Calculated properties

Within PBEsol on HSE06 geometries, a Ta_{Hf} center in polar orthorhombic HfO2 (Pca21) (charge 0, spin 1/2, about C1 symmetry, nucleus: O with 2 Hf at 2.04 to 2.15 Å and 1 Ta at 2.10 Å, 2.1 Å from the atom with the most spin) (remark: the electron may be partly the host's own) is found to have a Fermi contact hyperfine coupling a_iso of ¹⁷O of 3.65 MHz, an electron–nuclear dipolar coupling constant T for ¹⁷O (A∥ = A_iso + 2T) of -1.58 MHz, a ¹⁷O nuclear quadrupole coupling e²Qq/h of 1.96 MHz and a local spin population from Voronoi analysis of 0.024 electrons.